compound & space group & system & theory & remark & result \\
\hline
Sn on Ga's site with added H near the interface of amorphous HfO2 on amorphous InGa3Zn2O8 & - & 1.4 Å into the amorphous InGa3Zn2O8 from interface 1 & r²SCAN & one site in one model; includes a wider rearrangement of the stack; the passivant doesn't stay bonded at the defect; not checked against measurements & defect passivation energy, H2 molecule reference, mid-gap Fermi level of amorphous InGa3Zn2O8 (negative = energy released) -2.47 eV \\
enol form of acetylacetone adsorbed on the clean GaAs(110) surface & - & coverage 0.74 per nm², intact & r2SCAN+rVV10 & - & shortest O-Ga bond length between adsorbate and surface 2.04 angstrom \\
electron ionization of gaseous InH3(C2H4) with neutral loss of InH3 to leave C2H4⁺ and 2 free electrons & - & - & r2SCAN-D4//ωB97X-D3(BJ) & not checked against measurements & 0 K thermochemical limit for the reaction 10.54 eV \\
α-quartz SiO2 & P3221 & Mg on Si's site next to interstitial H, charge 0, spin 1/2, about C1 symmetry, nucleus: O with 1 Si at 1.62 Å and 1 Mg at 1.87 Å, 2.61 Å from the atom with the most spin & HSE06 & - & local p-channel spin population (PAW-sphere projection) 0.385 electrons \\